First-principles data

* formation of GeH2F(OH) and SH(GeH3) from HF and S(GeH3)(GeH2OH) in aqueous solution, non-ionized species at 1 mol·L⁻¹ in pure water, solvent not modeled explicitly: PBE0-D3(BJ)/SMD//B3LYP-D4 (remark: checked against only a few measurements; the continuum hydrates HF too weakly) Gibbs free energy change for the reaction at 25 °C -13.1 kJ mol⁻¹
* HO2 adsorbed on bare Cu(111), coverage 1.14 per nm², intact: r²SCAN+rVV10 (remark: at best metastable, as a reacted form is lower in r2SCAN+rVV10) distortion energy of the surface on adsorption 0.12 eV, adsorbate distortion energy 0.55 eV, interaction energy (E_int) of the distorted fragments, adsorbate and surface -2.60 eV, dispersion component of the adsorption energy from the nonlocal correlation functional -0.20 eV, change in zero-point vibrational energy on adsorption 0.06 eV, highest harmonic wavenumber of the adsorbate 3690 1/cm
* Si2N2O with an amorphous structure, one H2O molecule, passing through a ring of 7 Si, 5 N and 2 O at one periodic cell's bottleneck, centred 1.89 Å from the nearest atom of the undisturbed structure, closest contact 1.29 Å between H of the gas and O of the glass: PBE0-D3(BJ) on r²SCAN+rVV10 geometries (remark: not checked against measurements; a learned potential made the glass; for the intact gas, which may also react with the glass) gas permeation barrier, taken as the maximum insertion energy along the easiest path through the glass with respect to the free gas 2.82 eV, diffusion barrier (highest point on the lowest-barrier path through the glass, relative to the lowest-energy site) 3.52 eV
* cleavage of the Si–O bond in Si(OH)3-OH by aqueous HF, 1 further explicit water, etchant at 1 mol/L, an alternative to the lowest path found, associative path: PBE0-D3(BJ)/SMD//B3LYP-D4 (remark: this method missed its lab check) largest free energy barrier at 25 °C measured from the reactants or any preceding minimum 82.3 kJ mol⁻¹